Computed values

We ran DFT (PBEsol) on C on O's site next to a vacancy of O in anatase TiO2 in I41/amd (in the lowest form on its migration path) (remark: a rival form or path lies close; not checked against measurements) and found that its lowest principal elastic dipole moment at charge 0 (positive sign: defect expands the lattice) is 5.1 eV, its intermediate eigenvalue of the elastic dipole tensor in charge state 0 (positive for lattice expansion) is 8.4 eV and its largest principal value of the elastic dipole tensor in charge state 0 (positive for lattice expansion) is 10.4 eV.
We ran DD-r2SCAN on Cr on Ga's site in beta-Ga2O3 in C2/m (in its lowest form at each charge) (remark: the supercell may bias an open shell's anisotropy; not checked against measurements) and found that its minimum principal component of the elastic dipole tensor, charge state +2, Fermi level at the valence band maximum (positive for expansion) is 0.4 eV, its intermediate principal value of the elastic dipole tensor (positive = expansive) for charge state +2, Fermi level at the VBM is 0.8 eV and its largest principal elastic dipole component, q = +2, Fermi level referenced to and set at the VBM (positive sign for lattice dilation) is 3.2 eV.
When an aluminum–oxygen divacancy (v_Al–v_O) in θ-aluminum(III) oxide (most stable geometry for each charge state) is calculated with HSE06 hybrid DFT (remark: the supercell may bias an open shell's anisotropy; not checked against measurements), the minimum principal component of the elastic dipole tensor, charge state +1, Fermi level at the valence band maximum (positive for expansion) is -5.3 eV, the intermediate principal value of the elastic dipole tensor (positive = expansive) for charge state +1, Fermi level at the VBM is -0.8 eV and the largest principal elastic dipole component, q = +1, Fermi level referenced to and set at the VBM (positive sign for lattice dilation) is 3.2 eV.
We ran DFT (PBEsol) on a C interstitial (C_i) in MgO (magnesium monoxide) in No. 225 (lowest-energy structure on the migration pathway) (remark: the supercell may bias an open shell's anisotropy; not checked against measurements) and found that its lowest principal elastic dipole moment at charge 0 (positive sign: defect expands the lattice) is 15.1 eV, its intermediate eigenvalue of the elastic dipole tensor in charge state 0 (positive for lattice expansion) is 15.1 eV and its largest principal value of the elastic dipole tensor in charge state 0 (positive for lattice expansion) is 22.6 eV.
We ran DD-r2SCAN on F at the O position (F_O) in InGaZnO4 (indium gallium zinc oxide) in No. 10 (cation-ordered cell, minimum-energy defect configuration for every charge state) (remark: not checked against measurements) and found that its minimum principal component of the elastic dipole tensor, charge state +1, Fermi level at the valence band maximum (positive for expansion) is 1.5 eV, its intermediate principal value of the elastic dipole tensor (positive = expansive) for charge state +1, Fermi level at the VBM is 2.8 eV and its largest principal elastic dipole component, q = +1, Fermi level referenced to and set at the VBM (positive sign for lattice dilation) is 6.7 eV.
We ran DFT (PBEsol) on a substitutional Si impurity (Si_Ru) in hexagonal close-packed elemental ruthenium (remark: this method missed its lab check) and found that its lowest principal value of the force dipole tensor (positive when it dilates the crystal) is -2.5 eV, its P2, elastic dipole tensor eigenvalue with P1 ≤ P2 ≤ P3 (positive for expansion) is -2.5 eV and its largest principal value of the elastic dipole tensor (positive for lattice expansion) is -0.5 eV.
We ran HSE06 hybrid DFT on Zn at the Si position (Zn_Si) in beta-trisilicon tetranitride in No. 176 (most stable geometry for each charge state) (remark: not checked against measurements) and found that its minimum principal component of the elastic dipole tensor, charge state -2, Fermi level at the valence band maximum (positive for expansion) is 11.1 eV, its intermediate principal value of the elastic dipole tensor (positive = expansive) for charge state -2, Fermi level at the VBM is 16.7 eV and its largest principal elastic dipole component, q = -2, Fermi level referenced to and set at the VBM (positive sign for lattice dilation) is 17.6 eV.
When the Ca–vacancy complex (Ca_Zn–v_Zn) in wurtzite zinc monoxide (lowest-energy structure on the migration pathway) is calculated with r2SCAN meta-GGA (remark: a rival form or path lies close; not checked against measurements), the minimum principal component of the elastic dipole tensor, charge state -2, Fermi level at the valence band maximum (positive for expansion) is -1.4 eV, the intermediate principal value of the elastic dipole tensor (positive = expansive) for charge state -2, Fermi level at the VBM is 8.7 eV and the largest principal elastic dipole component, q = -2, Fermi level referenced to and set at the VBM (positive sign for lattice dilation) is 8.9 eV.
We ran HSE06 hybrid DFT on the Si–vacancy complex (Si_Hf–v_O) in HfO2 (hafnium(IV) oxide) in No. 29 (most stable geometry for each charge state) (remark: the supercell may bias an open shell's anisotropy; not checked against measurements) and found that its minimum principal component of the elastic dipole tensor, charge state +1, Fermi level at the valence band maximum (positive for expansion) is -23.8 eV, its intermediate principal value of the elastic dipole tensor (positive = expansive) for charge state +1, Fermi level at the VBM is -14.2 eV and its largest principal elastic dipole component, q = +1, Fermi level referenced to and set at the VBM (positive sign for lattice dilation) is -2.2 eV.
When vanadium at the B position in c-boron nitride (most stable geometry for each charge state) is calculated with r2SCAN meta-GGA (remark: not checked against measurements), the minimum principal component of the elastic dipole tensor, charge state -1, Fermi level at the valence band maximum (positive for expansion) is 28.1 eV, the intermediate principal value of the elastic dipole tensor (positive = expansive) for charge state -1, Fermi level at the VBM is 28.1 eV and the largest principal elastic dipole component, q = -1, Fermi level referenced to and set at the VBM (positive sign for lattice dilation) is 33.8 eV.
We ran r2SCAN meta-GGA on interstitial Cu in α-quartz SiO2 in P3221 (in its lowest form at each charge) (remark: not checked against measurements) and found that its minimum principal component of the elastic dipole tensor, charge state +1, Fermi level at the valence band maximum (positive for expansion) is 0.8 eV, its intermediate principal value of the elastic dipole tensor (positive = expansive) for charge state +1, Fermi level at the VBM is 1.2 eV and its largest principal elastic dipole component, q = +1, Fermi level referenced to and set at the VBM (positive sign for lattice dilation) is 3.7 eV.
When the P–P complex (P_C–P_Si) in 4H-carborundum (most stable geometry for each charge state) is calculated with HSE06 hybrid DFT (remark: the pair may not be bound; not checked against measurements), the minimum principal component of the elastic dipole tensor, charge state +2, Fermi level at the valence band maximum (positive for expansion) is 7.8 eV, the intermediate principal value of the elastic dipole tensor (positive = expansive) for charge state +2, Fermi level at the VBM is 16.0 eV and the largest principal elastic dipole component, q = +2, Fermi level referenced to and set at the VBM (positive sign for lattice dilation) is 16.7 eV.
We ran RPBE on Mg at the Ta position (Mg_Ta) in theta-tantalum(III) nitride (remark: not checked against measurements) and found that its lowest principal value of the force dipole tensor (positive when it dilates the crystal) is -5.1 eV, its P2, elastic dipole tensor eigenvalue with P1 ≤ P2 ≤ P3 (positive for expansion) is 2.2 eV and its largest principal value of the elastic dipole tensor (positive for lattice expansion) is 2.2 eV.
We ran r2SCAN meta-GGA on Pd at the Mo position (Pd_Mo) in C11b moly disilicide (remark: not checked against measurements) and found that its lowest principal value of the force dipole tensor (positive when it dilates the crystal) is 0.4 eV, its P2, elastic dipole tensor eigenvalue with P1 ≤ P2 ≤ P3 (positive for expansion) is 4.2 eV and its largest principal value of the elastic dipole tensor (positive for lattice expansion) is 4.2 eV.
We ran DD-r2SCAN on Fe at the Zr position (Fe_Zr) in monoclinic zirconium(IV) oxide (most stable geometry for each charge state) (remark: the spin is unsure; the supercell may bias an open shell's anisotropy; not checked against measurements) and found that its lowest principal elastic dipole moment at charge 0 (positive sign: defect expands the lattice) is -12.0 eV, its intermediate eigenvalue of the elastic dipole tensor in charge state 0 (positive for lattice expansion) is -3.7 eV and its largest principal value of the elastic dipole tensor in charge state 0 (positive for lattice expansion) is 0.6 eV.
We ran DD-r2SCAN on Sb at the N position (Sb_N) in α-gallium mononitride (most stable geometry for each charge state) (remark: not checked against measurements) and found that its lowest principal elastic dipole moment at charge 0 (positive sign: defect expands the lattice) is 30.9 eV, its intermediate eigenvalue of the elastic dipole tensor in charge state 0 (positive for lattice expansion) is 30.9 eV and its largest principal value of the elastic dipole tensor in charge state 0 (positive for lattice expansion) is 32.0 eV.
We ran r2SCAN meta-GGA on interstitial O next to interstitial O in bixbyite In2O3 in Ia-3 (in its lowest form at each charge) (remark: the pair may not be bound; not checked against measurements) and found that its minimum principal component of the elastic dipole tensor, charge state +2, Fermi level at the valence band maximum (positive for expansion) is 15.5 eV, its intermediate principal value of the elastic dipole tensor (positive = expansive) for charge state +2, Fermi level at the VBM is 17.9 eV and its largest principal elastic dipole component, q = +2, Fermi level referenced to and set at the VBM (positive sign for lattice dilation) is 25.4 eV.
When W on Ni's site next to a vacancy of Ni in MnP-type NiSi in Pnma (in the lowest form on its migration path) is calculated with DFT (PBEsol) (remark: a rival form or path lies close; not checked against measurements), the lowest principal value of the force dipole tensor (positive when it dilates the crystal) is 1.0 eV, the P2, elastic dipole tensor eigenvalue with P1 ≤ P2 ≤ P3 (positive for expansion) is 4.2 eV and the largest principal value of the elastic dipole tensor (positive for lattice expansion) is 7.4 eV.
We ran RPBE on a C interstitial (C_i) in rock salt zirconium(III) nitride (lowest-energy structure on the migration pathway) (remark: not checked against measurements) and found that its lowest principal value of the force dipole tensor (positive when it dilates the crystal) is 10.3 eV, its P2, elastic dipole tensor eigenvalue with P1 ≤ P2 ≤ P3 (positive for expansion) is 20.8 eV and its largest principal value of the elastic dipole tensor (positive for lattice expansion) is 20.8 eV.
When a substitutional Co impurity (Co_C) in diamond (carbon) (most stable geometry for each charge state) is calculated with r2SCAN meta-GGA, the minimum principal component of the elastic dipole tensor, charge state -1, Fermi level at the valence band maximum (positive for expansion) is 15.9 eV, the intermediate principal value of the elastic dipole tensor (positive = expansive) for charge state -1, Fermi level at the VBM is 28.8 eV and the largest principal elastic dipole component, q = -1, Fermi level referenced to and set at the VBM (positive sign for lattice dilation) is 28.8 eV.
We ran r2SCAN meta-GGA on Zr on Y's site in cubic Y2O3 in Ia-3 (in its lowest form at each charge) (remark: the supercell may bias an open shell's anisotropy; not checked against measurements) and found that its lowest principal elastic dipole moment at charge 0 (positive sign: defect expands the lattice) is -6.2 eV, its intermediate eigenvalue of the elastic dipole tensor in charge state 0 (positive for lattice expansion) is -3.5 eV and its largest principal value of the elastic dipole tensor in charge state 0 (positive for lattice expansion) is -3.5 eV.
We ran DD-r2SCAN on the Al–B complex (Al_Si–B_Si) in elemental silicon-I (most stable geometry for each charge state) and found that its minimum principal component of the elastic dipole tensor, charge state -1, Fermi level at the valence band maximum (positive for expansion) is -10.9 eV, its intermediate principal value of the elastic dipole tensor (positive = expansive) for charge state -1, Fermi level at the VBM is -5.5 eV and its largest principal elastic dipole component, q = -1, Fermi level referenced to and set at the VBM (positive sign for lattice dilation) is -5.5 eV.
When Al on Si's site in Si2N2O in Cmc21 (in its lowest form at each charge) is calculated with HSE06 hybrid DFT (remark: the supercell may bias an open shell's anisotropy; not checked against measurements), the minimum principal component of the elastic dipole tensor, charge state +1, Fermi level at the valence band maximum (positive for expansion) is 2.5 eV, the intermediate principal value of the elastic dipole tensor (positive = expansive) for charge state +1, Fermi level at the VBM is 3.8 eV and the largest principal elastic dipole component, q = +1, Fermi level referenced to and set at the VBM (positive sign for lattice dilation) is 7.3 eV.
When Hg on Al's site in wurtzite AlN in P63mc (in its lowest form at each charge) is calculated with HSE06 hybrid DFT (remark: not checked against measurements), the minimum principal component of the elastic dipole tensor, charge state +1, Fermi level at the valence band maximum (positive for expansion) is 8.4 eV, the intermediate principal value of the elastic dipole tensor (positive = expansive) for charge state +1, Fermi level at the VBM is 15.8 eV and the largest principal elastic dipole component, q = +1, Fermi level referenced to and set at the VBM (positive sign for lattice dilation) is 19.1 eV.